DFT results

## zinc-blende GaN (F-43m), (110) surface, 11.1 Å film
HSE06@PBE results
calculated minimum direct energy gap: 2.836 eV
observed: bulk GaN (zincblende, F-43m): band gap 3.3 eV (0 K, direct)

## beta-Sn (I41/amd), (001) surface, 11.1 Å film
DFT-LDA results
work function φ: 4.36 eV
observed: Sn (I41/amd): work function 4.39 eV (approximate, photoelectric threshold)

## ordered In0.75Ga0.25N (No. 156), neutral vacancy on the N sublattice (site 2 of 4), 32-atom host supercell, chemical potentials taken from the elemental phases
r2SCAN meta-GGA results
remark: doubtful: it includes the strain energy of another functional's geometry
formation enthalpy: 1.86 eV

## As2In3P (No. 119)
r2SCAN meta-GGA results
conduction-band effective mass: 0.03 m_0

## Ga2NAs, (11-20) film, about 7 Å thick (on the ordered crystal's own axes), with P for the outermost As
rev-vdW-DF2 results
EA: 4.69 eV

## MnO6P2 (No. 162)
DFT (PBEsol) results
unit-cell parameter a: 4.510 Å
c: 4.669 Å

## B4OsRu (No. 25)
DFT (PBEsol) results
N(E) within ~0.2 eV of EF: 0.213 states/eV per atom
VRH shear modulus G: 178.2 GPa
E_Hill: 450.2 GPa

## AgAl2CuO4 (No. 187)
SevenNet-l3i5 (machine-learned potential) results
elastic modulus C44: 17.40 GPa

## MgTe, thin film exposing the (10-10) face, thickness ~7 Å, Se replacing the outermost Te atoms
PBE+D3(BJ) results
ionization energy: 5.82 eV

## AgCuI2 (P21/m), sheet, 2 layers
revPBE+D3(BJ) results
EA: 3.21 eV

## (010)-oriented BaS2 surface (No. 15), d_slab = 7.2 Å
DFT (PBE) results
EA: 2.41 eV

## FeB-type TiSi (Pnma), (100) surface, 12.8 Å film
DFT (PBEsol) results
N(E) within ~0.2 eV of EF: 0.519 states/eV per atom

## CdZn3S4 (P3m1), (11-20) surface, 9.8 Å film
DFT (PBE) results
mean nearest-neighbour distance: 2.337 Å
film thickness t from the outermost nuclear positions: 8.696 Å
shortest nearest-neighbor distance: 2.259 Å

## GaSe, neutral vacancy on the Se sublattice (site 2 of 3) in a sheet, Ga-rich case, periodic cell with 36 atoms
DFT (PBEsol) results
formation enthalpy: 1.53 eV

## ordered Al0.375Ga0.625As (No. 8)
DFT (PBE) results
V/N: 23.7 A^3/atom

## Cu3S2Se2Ta (No. 35)
DFT-LDA results
remark: doubtful: it includes the strain energy of another functional's geometry
energy of mixing ΔE_mix (reference states: Cu3TaSe4 and Cu3TaS4, both in space group P-43m): -5.716 meV/atom

## CaO6SrTi2 (No. 121), neutral Sr-on-Ca antisite defect, 40-atom host supercell, chemical potentials taken from the elemental phases
BLYP results
remark: doubtful: it includes the strain energy of another functional's geometry
formation enthalpy: 0.36 eV

## BrCl3O4Y4 (No. 107)
DFT (PBE) results
E_f: -3.07 eV atom⁻¹

## (11-20)-oriented Co2NiSi6 surface (No. 164), d_slab = 5.7 Å
rev-vdW-DF2 results
N(E) within ~0.2 eV of EF: 0.532 states/eV per atom

## ilmenite CdO3Ti, N incorporated on the O sublattice, dopant: N, 16.7%
DFT (PBEsol) results
M_tot per cell: 1 μB
largest local spin magnetic moment μ_spin: 0.471 μB

## TaW6 (No. 69)
PET-OMAD-S (machine-learned potential) results
V/N: 15.9 A^3/atom

## Cd2O4Sn, thin film exposing the (010) face, thickness ~10 Å, Zn replacing the outermost Cd atoms
DFT (PBEsol) results
ionization energy: 6.75 eV

## Br4Cl4Li6V (No. 139)
rSCAN results
largest local spin magnetic moment μ_spin: 2.652 μB

## PbSb2O6-type SrSb2O6 (P-31m), neutral O vacancy, 27-atom cell
DFT (PBE) results
max. displacement of host atoms: 0.175 Å

## Mg2CdZnO4 (R3m)
MACE-MPA-0+D3(BJ) (machine-learned potential) results
VRH shear modulus G: 77.01 GPa
E_Hill: 199.2 GPa
elastic modulus C11: 268.2 GPa
elastic modulus C12: 105.7 GPa
elastic modulus C13: 101.1 GPa
elastic modulus C33: 295.0 GPa

## (010)-oriented beta-As2Ni surface, d_slab = 11.5 Å
DFT-LDA results
work function φ: 5.08 eV

## L12 Pt3Y (No. 221), neutral Pt-on-Y antisite defect, Pt-rich case, periodic cell with 32 atoms
PET-OMat-S (machine-learned potential) results
formation enthalpy: 0.56 eV

## HfNiSi2 (Pmn21), (100) surface, 7.7 Å film
DFT (PBE) results
γ_surf: 1.34 J m-2

## BiSb3Se2Te4 (Cm), sheet, 2 layers
r2SCAN+D3(BJ) results
direction-averaged hole mass mh (harmonic mean): 0.498 m_0

## (10-11)-oriented As2Cd2Sr surface (No. 164), d_slab = 3.4 Å
DFT (PBE) results
EA: 3.09 eV

## Cd2IP3 (No. 15)
DFT (PBE) results
remark: doubtful: differences from other cells or methods may come from unequal k-meshes, smearings or other settings
orientationally averaged electronic relative permittivity εr,∞: 10.60

## ordered Zr2In0.5Ga0.5 (No. 187)
MACE-MPA-0 (machine-learned potential) results
E_f: -0.33 eV atom⁻¹